{"compound": "alpha-Al₂O₃", "system": "Hᵢ-C_O, charge 0, spin 1/2, about C1 symmetry, nucleus: Al with 5 O at 1.84 to 2.03 Å, 1 C at 1.97 Å and 1 H at 2.11 Å, 1.97 Å from the atom with the most spin", "method": "DD-PBE0 on HSE06 geometries", "remark": "the isotropic part lacks core polarization", "isotropic hyperfine parameter a for ²⁷Al [MHz]": 45.9, "²⁷Al dipolar hyperfine coupling b (A_∥ = a_iso + 2b) [MHz]": 7.45}